Relaxed structures from a DFT study of C on Al's site next to Mg on Al's site in Al2O3 (R-3c)

They can include metastable forms, forms that only their symmetry keeps from distorting, and reference structures, such as a clean host or a free molecule. Many lattices were held, and may come from another functional. Learned potentials proposed many of the starting structures, and made any amorphous part.

A supercell with the defect (74 Al, 1 C, 1 Mg and 114 O atoms, charge +2, net moment 2 μB), relaxed in HSE06:
190
Lattice="4.7596 10.9917 -4.3321 7.1393 -9.6178 -4.3321 -11.8989 -1.374 -4.3321" pbc="T T T"
Al 0.003 -0.029 -11.113
Al 0.018 -2.774 -10.613
Al -2.376 1.385 -10.586
Al 2.378 1.388 -10.589
O -0.912 -4.155 -9.792
O -3.115 -2.873 -9.789
O -0.687 -1.272 -9.826
O -3.294 -0.001 -9.757
O 1.488 -0.011 -9.757
O -0.904 4.152 -9.764
O -3.094 5.397 -9.752
O -3.113 -5.38 -9.74
O 1.655 -2.869 -9.745
O 4.036 -1.267 -9.736
O 6.213 -0.002 -9.742
O -0.729 1.259 -9.724
O 4.03 1.264 -9.739
O -3.096 2.865 -9.737
O 1.652 2.877 -9.745
Al -2.323 -1.438 -8.969
Al -4.765 -5.484 -8.903
Al 0.009 -5.506 -8.927
Al 2.402 -1.4 -8.909
Al 7.137 -1.375 -8.907
Al -4.751 2.763 -8.888
Al 0.005 2.788 -8.884
Al 4.768 2.751 -8.906
Al -2.391 6.868 -8.901
Al -2.369 -4.135 -8.451
Al 0.113 0.01 -8.5
Al -4.836 0.098 -8.48
Al -4.756 -8.227 -8.401
Al 2.381 -4.136 -8.431
Al 4.749 0 -8.407
Al 9.523 -0.002 -8.403
Al -2.356 4.132 -8.419
Al 2.399 4.112 -8.418
Al -4.749 8.241 -8.428
O -4.013 -1.427 -7.793
O -1.605 -0.103 -7.825
O -1.615 -2.653 -7.732
O -3.842 -9.615 -7.57
O -1.652 -8.355 -7.574
O -6.403 -8.349 -7.567
O 0.74 -6.773 -7.584
O -4.02 -6.731 -7.573
O -6.209 -5.465 -7.571
O -1.444 -5.497 -7.585
O 3.305 -5.492 -7.569
O 0.734 -4.259 -7.594
O 5.478 -4.21 -7.579
O -6.466 -2.642 -7.579
O 3.078 -2.638 -7.572
O 7.862 -2.636 -7.593
O 0.868 -1.371 -7.553
O 5.675 -1.367 -7.57
O 10.447 -1.382 -7.601
O -6.449 -0.115 -7.589
O 3.085 -0.12 -7.575
O 7.864 -0.112 -7.583
O -4.127 1.476 -7.588
O 0.738 1.487 -7.582
O 5.497 1.471 -7.57
O 10.249 1.492 -7.588
O 3.313 2.74 -7.58
O -6.233 2.758 -7.572
O -1.372 2.846 -7.603
O 8.071 2.759 -7.59
O -4.006 3.999 -7.569
O 0.776 4.042 -7.575
O 5.495 4.001 -7.588
O -6.395 5.606 -7.593
O -1.63 5.642 -7.598
O 3.132 5.611 -7.574
O -3.837 6.862 -7.584
O 0.954 6.907 -7.618
O -6.394 8.122 -7.612
O -1.69 8.147 -7.569
O -4.036 9.732 -7.58
O -4.012 -4.186 -7.549
Al -4.859 -2.762 -6.774
Al -0.065 -2.804 -6.848
Al 9.523 -2.753 -6.76
Mg -2.359 1.392 -6.78
Al 7.164 1.389 -6.77
Al -7.123 -6.859 -6.734
Al -2.368 -6.861 -6.74
Al 2.389 -6.877 -6.749
Al 4.74 -2.736 -6.742
Al -7.145 1.382 -6.741
Al 2.37 1.38 -6.734
Al -4.752 5.479 -6.744
Al 0.014 5.498 -6.741
Al 4.776 5.466 -6.714
Al -2.408 9.626 -6.711
Al -4.732 -5.489 -6.257
Al 0.011 -5.508 -6.272
Al -7.175 -1.362 -6.259
Al 2.338 -1.368 -6.254
Al 7.138 -1.397 -6.278
Al 4.749 2.741 -6.266
Al -9.515 2.755 -6.254
Al -0.017 2.755 -6.252
Al -2.383 6.864 -6.253
Al 7.153 6.859 -6.256
Al 2.378 -9.624 -6.223
Al 4.76 -5.477 -6.246
Al -4.743 2.723 -6.246
Al 2.397 6.87 -6.223
O 4.029 -9.731 -5.407
O 1.658 -8.132 -5.423
O 6.411 -8.118 -5.399
O -0.916 -6.862 -5.412
O 3.838 -6.872 -5.426
O -3.083 -5.566 -5.416
O 1.649 -5.601 -5.418
O 6.408 -5.591 -5.392
O -5.406 -3.956 -5.397
O -0.73 -3.974 -5.427
O 4.012 -3.998 -5.416
O -8.058 -2.751 -5.416
O 1.352 -2.705 -5.41
O 6.207 -2.739 -5.406
O -3.045 -2.515 -5.414
O -10.249 -1.489 -5.42
O -5.461 -1.509 -5.433
O 4.001 -1.486 -5.418
C -2.396 -1.391 -5.431
O -1.103 -1.374 -5.419
O -3.051 -0.283 -5.447
O -7.871 0.108 -5.405
O 1.607 0.11 -5.403
O 6.419 0.085 -5.374
O -5.666 1.335 -5.408
O -10.44 1.386 -5.397
O 3.824 1.364 -5.417
O -7.861 2.623 -5.413
O 1.645 2.637 -5.408
O 6.402 2.644 -5.444
O -5.477 4.221 -5.418
O -0.732 4.248 -5.407
O 4.031 4.228 -5.417
O -3.299 5.494 -5.416
O 1.458 5.507 -5.421
O 6.227 5.492 -5.41
O -0.721 6.771 -5.434
O 4.044 6.756 -5.416
O 1.656 8.359 -5.416
O 6.409 8.356 -5.445
O 3.84 9.624 -5.415
O -0.913 1.387 -5.339
O -3.139 2.599 -5.321
Al 4.762 -8.234 -4.565
Al 2.372 -4.123 -4.58
Al -9.523 0.001 -4.567
Al 4.716 -0.01 -4.563
Al -2.387 4.136 -4.569
Al 2.377 4.127 -4.572
Al 4.772 8.241 -4.578
Al -2.309 -4.172 -4.516
Al -4.834 -0.032 -4.514
Al 0.01 0.099 -4.492
Al 2.387 -6.859 -4.093
Al 4.735 -2.758 -4.104
Al -7.152 1.375 -4.088
Al 2.379 1.395 -4.083
Al -0.009 5.496 -4.09
Al 4.761 5.493 -4.08
Al -4.841 -2.753 -3.997
Al 0.045 -2.822 -4.026
Al -2.323 1.486 -4.017
O 3.123 -5.379 -3.252
O 3.079 -2.856 -3.27
O 0.677 -1.257 -3.289
O -4.007 1.214 -3.281
O 3.103 5.38 -3.259
O 0.936 -4.16 -3.241
O -1.622 -2.848 -3.246
O -4.037 -1.29 -3.242
O -6.224 -0.012 -3.24
O -1.485 0.028 -3.232
O 3.273 0 -3.248
O 0.736 1.276 -3.206
O -1.623 2.912 -3.205
O 3.103 2.864 -3.243
O 0.924 4.133 -3.241
Al -2.375 -1.367 -2.355
Al 2.359 -1.377 -2.415
Al 0.02 2.78 -2.369
Al -0.006 0.02 -1.882
